Computed values

crystal, symmetry, theory, minimum first-shell distance around Ga [angstrom], longest center-to-vertex distance in the Ga coordination polyhedron [angstrom]
AlGaInN₃, #8, DFT (PBEsol), 1.905, 1.991